Calculated properties

Crystal, Symmetry, Case, Theory, Remark, Result
HfC, Fm3̄m, "tensile axis ∥ [111], all other σij = 0", r²SCAN, -, strain energy at 15% tensile strain 361.8 meV per atom
pristine Al(111), -, "surface Al atom (bonded to 9 Al, and to Zr of the adsorbate; 0.2 Å above the adsorbate-free surface's top heavy atom) beside intact adsorbed ZrCp(NMe2)3, adsorption density 0.91 nm⁻²", r²SCAN ΔSCF on r²SCAN+rVV10 geometries, "its lab check passed, but had no case like this; partly dissociated, with a bond stretched by over 18%", Al 2p3/2 core-level binding energy relative to EF (calibrated against one experimental peak) 72.43 eV; Al 2p3/2 binding energy shift relative to the substrate peak -0.22 eV; initial-state component of the Al 2p3/2 binding energy shift with respect to the substrate line -0.19 eV; final-state contribution to the Al 2p3/2 core-level shift relative to the substrate peak -0.03 eV
an extra Pd atom in amorphous Hf41Si11N48, -, "relaxed from the largest voids, mean over sites", r²SCAN, not checked against measurements; a learned potential made the glass, incorporation energy with respect to bulk Pd -0.51 eV
initially bare NbN (100) (10.3 nm⁻² N → O), -, surface unit cell of 0.78 nm², RPBE//r²SCAN+rVV10, "a rebuilt layer, which a real surface needn't reach", WF 3.84 eV; ΔΦ relative to the unmodified surface 0.84 eV
orthorhombic Sb₂Se₃, Pnma, "As replacing Sb (AsSb), Wyckoff position 4c, coordinated by 5 Se at an average distance of 2.84 Å", DD-RSH-CAM, a charge may not be stable, (2+/0) level relative to the valence band maximum 0.10 eV; (2+/0) level's depth below the conduction band minimum 1.27 eV
α-cristobalite SiO₂(101) with a single-silanol density of 4.9 nm⁻², -, "gain peak (mostly the O-H stretch of hydrogen-bonded OH bonded to Si) in the infrared difference spectrum (after less before, reacting groups only, field normal to the surface, 20 cm-1 line width) of the step O-Ru(C5H5)(CO)2* + H2O → O-Ru(OH)(CO)2* + CpH (earlier: RuCpEt(CO)2 binds at O-H and loses Et as C2H6), 1.6 nm² supercell", r²SCAN+rVV10, such values missed their lab check in r2SCAN+rVV10; the product may have lower forms, harmonic frequency 2713 cm^-1
OH-covered amorphous HfO₂ (6.7 nm⁻²) whose OH was then replaced by Cl at 1.7 nm⁻², -, "recoil ejection of Cl from the surface, individual trajectory of chlorine recoiling perpendicularly outward from 2.32 Å below the slab's highest atom, initial kinetic energy 6.859 eV, 2 Cl–Hf bonds to the surface, 0 K, 1.19 nm² cell", r²SCAN molecular dynamics, a learned potential made the glass, ΔPE at 8.74 fs 0.45 eV; ΔPE at 17.74 fs 1.17 eV; ΔPE at 26.74 fs 1.81 eV; ΔPE at 37.24 fs 2.44 eV; ΔPE at 47.74 fs 2.97 eV; ΔPE at 59.74 fs 3.47 eV
amorphous In-Ga-Zn oxide (In:Ga:Zn = 3:1:1), -, "Ga atom (bonded to 5 O at 1.82 to 2.14 Å), defect-free, quenched sample 7", r²SCAN with semicore states, such values missed their lab check; a learned potential made the glass, ⁷¹Ga quadrupolar coupling constant C_Q -31.1 MHz
monoclinic ZrO₂, -, "complex formed by N replacing O and Ta replacing Zr (NO–TaZr), charge -1, spin 1/2, on the O site with 4 Zr at a mean 2.21 Å, about C1 symmetry, nucleus: Ta with 6 O at 2.06 to 2.26 Å and 1 N at 2.11 Å, part of the defect and with the most spin", HSE06, "transition-metal guests' couplings missed their lab check; the orbital term is left out, and may be large; the isotropic part lacks core polarization; in a test radical the isotropic part was over 25% off the all-electron value", tantalum-181 axial hyperfine constant (A∥ − a)/2 69.1 MHz
amorphous In-Ga oxide (In:Ga = 2:1), -, "In atom (neighbours O at 2.09, 2.16, 2.16, 2.30 and 2.33 Å; H at 1.80 Å; nearest metal Ga at 3.06 Å; 1.8 Å from the defect) at an O vacancy holding one H (charge -1; as H on metal; the missing O was bonded to 2 In and 2 Ga; nearest metals In at 1.9 Å, Ga at 2.1 Å, In at 2.2 Å, Ga at 2.3 Å and Ga at 3.4 Å)", HSE06 on r²SCAN geometries, "such values missed their lab check, which had only other elements; a learned potential made the glass; it may ionize in a larger cell; metals trap two of the electrons, and in HSE06 such forms are almost never as stable as charge +1; includes a lasting rearrangement of the glass", ¹¹⁵In quadrupolar coupling constant C_Q -287 MHz; quadrupolar asymmetry 0.46
Ga vacancy near the interface of Al₂O₃ on In₀.₅Ga₀.₅As(001) with As surface termination, -, "at 2.4 Å into In₀.₅Ga₀.₅As off interface 1, the As-terminated In₀.₅Ga₀.₅As (001) upper face bordering Al₂O₃, with bonds to 4 As", HSE06, one site in one model; one charge is only metastable; includes a wider rearrangement of the stack; the carrier is trapped on other atoms nearby; not converged with the cell's size; this method missed its lab check; includes rebonding, "ε_vert(-2→-1) − E_VBM(In₀.₅Ga₀.₅As) 0.43 eV; E(q = -1, geometry of q = -2) − E(q = -1, relaxed geometry) 0.52 eV; ΔQ = (Σ mi ΔR_i²)^½ between charge states -1 and -2 7.3 amu^½ Å"
(CH₃)₃CNH₂(ads) → CH₃C(CH₂)(CH₃)NH₂(ads) + H(ads) on MeCp-covered Ru(0001) (1.9 MeCp/nm²), -, 1.59 nm² surface supercell, harmonic transition-state theory on r²SCAN+rVV10//rev-vdW-DF2, "the same calculation in rev-vdW-DF2 missed its lab check on clean surfaces' barriers; may be too fast, as any rise to the separated fragments isn't counted", "200 °C forward rate constant, log10(k/s⁻¹) 6.3; 300 °C forward rate constant, log10(k/s⁻¹) 7.3; 400 °C forward rate constant, log10(k/s⁻¹) 8.1"
the gas-phase reaction Ru(C2H5)Cp(CO)2 + Si(OH)3(Si(OH)3) → Ru(Si(OH)3)(C2H5)(CO)2 + Si(OH)3(cyclo[CHCHCHCHCH]), -, "second reactant: a molecular model of an oxygen vacancy, which is an Si-Si bond; surface modeled: silica", ωB97X-D3(BJ), -, "relative entropy ΔS of the singlet TS in step 2 of 2 at 298 K and 1 bar (separated reactants as zero) -238.8 J/(mol K); ZPE contribution to ΔH‡ referenced to infinitely separated reactants (singlet channel, step 2 of 2) 7.1 kJ/mol"
the reaction Ni(EtCp)2* → Ni(cyclo[C(CHCH3)CHCHCHCH])(EtCp)* + H* on Ni/Si-terminated NiSi(111) precovered with 1.3 (EtCp) per nm², -, 1.54 nm² cell, RPBE//rev-vdW-DF2, any barrier to entering the layer is left out, transition-state energy relative to the gas-phase reactant 0.54 eV
bare Cu(111), -, "surface Cu atom (bonded to 9 Cu, and to Zr of the adsorbate; 0.1 Å above the adsorbate-free surface's top heavy atom) beside intact adsorbed Zr(NEtMe)4, coverage 0.67 per nm²", r²SCAN on r²SCAN+rVV10 geometries, -, ground-state partial charge on Cu from Bader analysis -0.12 e; Bader charge of Cu with the core hole (hole charge included) 0.36 e
amorphous InGaZnO₄ quenched at 3 K/ps, -, "O atom (neighbours Ga at 1.81 Å (which has 4 O), In at 2.05 Å (5 O), In at 2.13 Å (6 O)), defect-free quenched configuration #7, spectral broadening 1 eV, measured ZnO peak used as the energy calibration standard", LAK with a full core hole on r²SCAN geometries, such values missed their lab check; a learned potential made the glass, "O K-edge onset energy (σ = 0.25 Mb) 531.88 eV; O K-edge XAS intensity-weighted average energy (IWAE, 528–548 eV) 538.36 eV; O K-edge XANES peak energy (peak 1 of 2) 536.0 eV; absorption peak position E_peak at the O K edge (peak 2 of 2) 539.5 eV"
α-BeO, -, "complex formed by interstitial H and interstitial H (Hᵢ–Hᵢ), charge 0, C3v symmetry, atom: one of the defect's two H, with 1 H and 3 Be as neighbours", r²SCAN, -, "highest local vibrational mode (LVM) frequency with only this atom allowed to move 3474 cm^-1; ν̃_E (intermediate-stiffness axis, all other atoms fixed) 1385 cm^-1; single-atom vibrational frequency in the softest direction with all other atoms frozen 1382 cm^-1"
"layered hexagonal phase of Zn₀.₆₇Mg₀.₃₃O with germanium on 4.17% of the cation sites and a compensating cation-vacancy concentration of 4.17% of those sites, constrained to stay flat", -, "fully relaxed, single Zn₂₈Mg₁₆Ge₂O₄₈ SQS", HSE06 on r²SCAN+rVV10 geometries, this method missed its lab check, calculated VBM–CBM gap (counting any defect levels) 2.91 eV
amorphous In-Ga-O with In:Ga = 3:1, -, "O atom (bonded to 3 In at 2.07 to 2.12 Å), pristine, quenched model 6", LAK on r²SCAN geometries, such values missed their lab check; a learned potential made the glass, ¹⁷O quadrupolar coupling constant C_Q 3.90 MHz
gaseous HNMe2, -, name: dimethylamine, binary-encounter-Bethe (BEB) theory on G0W0 levels//ωB97X-D3(BJ), not checked against measurements, "k_ion (Maxwellian electrons, kBT = 2 eV) 2.1e-16 m³/s; k_ion (Maxwellian electrons, kBT = 3 eV) 1.6e-15 m³/s; k_ion (Maxwellian electrons, kBT = 5 eV) 1.1e-14 m³/s; k_ion (Maxwellian electrons, kBT = 10 eV) 5.8e-14 m³/s"
TiC, Fm-3m, Nb migration by the interstitial mechanism, RPBE on r²SCAN geometries, not checked against measurements, "migration energy for three-dimensional diffusion 2.57 eV; solution energy at the highest saddle point, relative to bulk Nb 10.22 eV; true interstitial energy above the ground-state configuration on a host lattice site 1.37 eV; migration barrier for purely interstitial diffusion, without occupying a host lattice site 1.21 eV"
amorphous InGaZnO_x (In/Ga/Zn molar ratio 5/1/6), -, "Zn atom (bonded to 4 O; 3.50 Å from the defect) at an O vacancy (charge 0; the missing O was bonded to 3 In; nearest metals In at 1.5 Å, In at 2.2 Å, In at 2.6 Å, In at 3.5 Å and Zn at 3.5 Å)", r²SCAN, such values missed their lab check; a learned potential made the glass; includes a lasting rearrangement of the glass, ⁶⁷Zn quadrupolar coupling constant C_Q 16.0 MHz; quadrupolar asymmetry 0.47
H₂O₂/NH₃-mediated oxidation of the Si-Si bond of SiH(OSiH₃)(SiH₃)-SiH₃ (cluster model for native silicon oxide) in water, -, "extra explicit H2O: 3, etchant: 1 M and preassociated, oxidation: multistep", LC-ωPBE-D3(BJ)/SMD//B3LYP-D4, this method missed its lab check; the change with temperature is unreliable, "log10 k (Eyring, per bond, k in s⁻¹, 80 °C, 1 M preassociated etchant) 1.1"
C, Fd-3m, "Al on C's site next to Mg on C's site, charge -1, atom: Al with 6 C at 1.87 to 2.27 Å and 1 Mg at 2.19 Å, part of the defect", HSE06 ΔSCF on r²SCAN geometries, "such values missed their lab check, which had only other elements; one k-point can split like atoms by about 0.3 eV", Al 2p binding energy minus that of aluminum substituting for carbon in charge state -1 1.06 eV